clean Ru(0001), reaction TiCl4 → TiCl3* + Cl* (dissociative adsorption), periodic surface cell, 1.01 nm² / r²SCAN+rVV10 (remark: other bonds change too; the saddle covers only a later part of the step) / Bader charge of the reacting Ru atom at the transition state -0.06 e / Bader charge of the reacting Ti atom at the transition state 1.58 e / Bader charge of the reacting Cl atom at the transition state -0.50 e